{"compound": "C10H16O5", "space_group": "P21", "method": "r2SCAN+rVV10", "volume [A^3/atom]": 7.9}
{"compound": "Hf3ZrBi4", "space_group": "Pmmn", "method": "r2SCAN+rVV10", "average Bader volume per Hf atom [Å³]": 18.6, "average Bader volume per Zr atom [Å³]": 17.7, "average Bader volume per Bi atom [Å³]": 32.9}
{"compound": "spinel CuCrTiS4", "space_group": "Imma", "method": "r²SCAN", "intraband plasma frequency [eV]": 0.32, "√⟨v_F²⟩ [×10⁵ m/s]": 1.87, "ρ·λ [×10⁻¹⁶ Ω m²]": 974, "lowest Drude plasma frequency [eV]": 0.21, "maximum plasma energy ħω_p [eV]": 0.42, "electrical resistivity times electron mean free path (ρ·λ) for transport along the best axis [×10⁻¹⁶ Ω m²]": 583}
{"compound": "BaGa2UI8", "space_group": "P2/m", "method": "r2SCAN+U", "U-projected spin moment magnitude from a calculation with spin-orbit coupling [Bohr magnetons]": 2.00}
{"compound": "ZrAl3-type MnPd3", "method": "r²SCAN", "CIE 1976 lightness": 81, "a*": -2, "CIELAB b* (+ yellow, − blue)": 1, "colour coordinate C* (CIELAB)": 2}
{"compound": "YAl2Ge", "space_group": "P4/mmm", "method": "r²SCAN", "spectral extent of optical hyperbolicity [eV]": 0.00, "mean ε2 over 800–2500 nm (interband only, no Drude term)": 52}
{"compound": "Pb4As2S6ICl", "space_group": "Pmn21", "experiment": "Pb4As2S6ICl (mutnovskite, Pnma): density = 6.177 g/cm³ (calculated from X-ray cell)", "method": "r2SCAN+rVV10", "ρ [g/cm^3]": 6.08}
{"compound": "CaLa2YIr", "space_group": "P4/mmm", "method": "r²SCAN", "average net Bader charge per Ca atom [e]": 0.72, "average net Bader charge per La atom [e]": 0.73, "average net Bader charge per Y atom [e]": 0.61, "average net Bader charge per Ir atom [e]": -2.79}
{"compound": "Ca2Pd4GaAl3", "space_group": "P-4m2", "method": "r²SCAN", "DOS(E_F) [per eV per atom]": 0.43}
{"compound": "Rb2CoTe2", "space_group": "Ibam", "method": "r2SCAN+rVV10", "ΔE to next VB (same spin) [eV]": 0.01}
{"compound": "IrSe2F", "space_group": "P3m1", "method": "r2SCAN+rVV10", "calculated minimum vertical gap between the valence and conduction bands [eV]": 1.97, "calculated band gap with SOC [eV]": 1.04}
{"compound": "MnAu8Al2", "space_group": "P-1", "method": "r²SCAN", "C44 [GPa]": 34.8, "C55 [GPa]": 31.5, "C66 [GPa]": 32.3, "C14 [GPa]": 4.6, "C15 [GPa]": 2.3, "C16 [GPa]": 2.6}
{"compound": "LiEuCu2F8", "space_group": "I422", "method": "r2SCAN+U", "magnetic moment [Bohr magnetons per atom]": 0.67}
{"compound": "Ni13Ga5", "space_group": "C2/m", "method": "r²SCAN", "number of electrons in occupied 3d states per Ni atom": 8.9, "occupied Ni 3d band centre relative to E_F [eV]": -1.86, "number of electrons in occupied 4s states per Ga atom": 1.2, "occupied Ga 4s band centre relative to E_F [eV]": -7.54, "number of electrons in occupied 4p states per Ga atom": 2.5, "occupied Ga 4p band centre relative to E_F [eV]": -4.33}
{"compound": "Cu3RuF8", "space_group": "P21", "system": "99Ru Mössbauer spectroscopy", "method": "r²SCAN", "Ru isomer shift δ (vs. Ru metal) [mm/s]": -0.73, "electric quadrupole interaction parameter eQV_zz for ruthenium [mm/s]": -1.07, "zz component of the Ru electric-field-gradient tensor in its principal axis system [×10²¹ V/m²]": -13.8, "EFG asymmetry (Ru)": 0.56}
{"compound": "YCoZn", "space_group": "Pnma", "method": "r²SCAN", "number of electrons in occupied 4d states per Y atom": 2.4, "occupied Y 4d band centre relative to E_F [eV]": -2.00, "number of electrons in occupied 3d states per Co atom": 7.9, "occupied Co 3d band centre relative to E_F [eV]": -1.90, "number of electrons in occupied 3d states per Zn atom": 9.9, "occupied Zn 3d band centre relative to E_F [eV]": -7.22}